DFT results

formula, space group, system, theory, remark, "m_loc(Pd), q = -2, PAW-sphere projection [Bohr magnetons]"
Al₇BN₈, Cm, "Pd substitutional on B, ordered alloy", r2SCAN meta-GGA, the spin is unsure, 0.64